First-principles data

Q: What does r2SCAN+rVV10 give for the (101) surface of In3AlSb4 in I-42m (ending in half a plane of Sb over In, from the bulk band edges)?
A: The ionization potential (IP) is 4.47 eV.